Computed values

With r2SCAN, we obtain for a Zn atom (bonded to 4 O; to 5 O without the defect; 3.91 Å from the defect) at interstitial H (charge +1; as a hydroxyl; nearest metals Zn at 2.5 Å, Zn at 2.6 Å, In at 2.7 Å, In at 3.0 Å and Zn at 3.3 Å) in amorphous InGaZnO_x (In/Ga/Zn molar ratio 5/1/6) (remark: such values missed their lab check; a learned potential made the glass) a quadrupole coupling C_Q of ⁶⁷Zn of 23.0 MHz and a field-gradient asymmetry η of 0.88.
With HSE06 on r²SCAN geometries, we obtain for a Zn atom (neighbours O at 1.98, 2.04, 2.09 and 2.14 Å; nearest metal Zn at 2.90 Å; 1.67 Å from the defect) at an O vacancy (charge +2; the missing O was bonded to 2 Ga and 1 Zn; nearest metals Zn at 1.7 Å, Ga at 2.6 Å, Ga at 2.8 Å, Ga at 3.6 Å and Ga at 3.7 Å) in low-density amorphous InGaZnO4 (5.24 g/cm³) (remark: such values missed their lab check; a learned potential made the glass; includes a lasting rearrangement of the glass; the sign means little, as η is near 1) a quadrupole coupling C_Q of ⁶⁷Zn of -13.7 MHz and a field-gradient asymmetry η of 0.95.
With HSE06 on r²SCAN geometries, we obtain for a Zn atom (bonded to 4 O; 3.19 Å from the defect) at an O vacancy holding one H (charge -1; as H on metal; the missing O was bonded to 2 In and 1 Ga; nearest metals In at 1.9 Å, Ga at 2.1 Å, In at 2.3 Å, Zn at 2.7 Å and Zn at 3.2 Å) in amorphous InGaZnO_x (In/Ga/Zn molar ratio 2/1/1) (remark: such values missed their lab check; a learned potential made the glass; it may ionize in a larger cell; metals trap two of the electrons, and in HSE06 such forms are almost never as stable as charge +1) a quadrupole coupling C_Q of ⁶⁷Zn of 33.0 MHz.
Calculations on a Zn atom (bonded to 4 O at 1.95 to 1.99 Å) in amorphous InGaZnO_x (In/Ga/Zn molar ratio 1/1/4) (defect-free, melt-quenched sample 2) with LAK on r²SCAN geometries (remark: such values missed their lab check; a learned potential made the glass; the sign means little, as η is near 1) yield a quadrupole coupling C_Q of ⁶⁷Zn of 10.4 MHz.
Calculations on a Zn atom (neighbours O at 1.97, 1.97, 1.98 and 2.16 Å; nearest metal Ga at 2.69 Å; 2.2 Å from the defect) at an O vacancy (charge +2; the missing O was bonded to 1 Ga and 3 Zn; nearest metals Ga at 1.8 Å, Zn at 2.0 Å, Zn at 2.2 Å, Zn at 2.7 Å and In at 3.6 Å) in amorphous InGaZnO_x (In/Ga/Zn molar ratio 2/1/2) with r2SCAN (remark: such values missed their lab check; a learned potential made the glass) yield a quadrupole coupling C_Q of ⁶⁷Zn of 25.8 MHz and a field-gradient asymmetry η of 0.40.
Calculations on a Zn atom (bonded to 4 O at 1.88 to 2.02 Å) in amorphous InGaZnO_x (In/Ga/Zn molar ratio 1/3/6) (defect-free, melt-quenched sample 3) with r²SCAN with semicore states (remark: such values missed their lab check; a learned potential made the glass; the sign means little, as η is near 1) yield a quadrupole coupling C_Q of ⁶⁷Zn of 21.3 MHz.
Calculations on a Zn atom (bonded to 4 O at 1.96 to 2.03 Å) in amorphous In-Ga-Zn oxide (In:Ga:Zn = 1:1:2) (defect-free, quenched sample 5) with r2SCAN (remark: such values missed their lab check; a learned potential made the glass) yield a quadrupole coupling C_Q of ⁶⁷Zn of 18.2 MHz and a field-gradient asymmetry η of 0.18.
Calculations on a Zn atom (bonded to 5 O at 2.01 to 2.28 Å) in amorphous In-Zn oxide (In:Zn = 1:3) (defect-free, quenched sample 4) with HSE06 on r²SCAN geometries (remark: such values missed their lab check; a learned potential made the glass; the sign means little, as η is near 1) yield a quadrupole coupling C_Q of ⁶⁷Zn of -14.6 MHz.